InGaSb2 (P3m1)
functional: DFT (LDA)
formation enthalpy: -0.08 eV per atom

ordered InP$_{0.5}$As$_{0.5}$ (R3m, rhombohedral)
functional: SevenNet-0+D3(BJ) (machine-learned potential)
formation enthalpy: -0.17 eV per atom

Al1 N5 Sc2 Y2 (I4mm, tetragonal)
functional: DFT-PBEsol
remark: doubtful: it includes the strain energy of another functional's geometry
formation enthalpy: -1.92 eV per atom

Hf4 N7 Nb1 Zr2 (C2/m, monoclinic)
functional: SCAN
remark: doubtful: it includes the strain energy of another functional's geometry
formation enthalpy: -1.86 eV per atom

LuPtNiSi2 (I4mm)
functional: SCAN
remark: doubtful: it includes the strain energy of another functional's geometry
formation enthalpy: -0.93 eV per atom

Al3 B3 N4 P2 (P3m1, trigonal)
functional: rev-vdW-DF2
formation enthalpy: -0.21 eV per atom

Pb1 Se2 Zn1 (P3m1, trigonal)
functional: DFT (LDA)
formation enthalpy: -0.42 eV per atom

langasite-type Ba$_{3}$Ga$_{3}$Si$_{2}$TaO$_{14}$
functional: DFT-PBE
remark: doubtful: it includes the strain energy of another functional's geometry
formation enthalpy: -2.66 eV per atom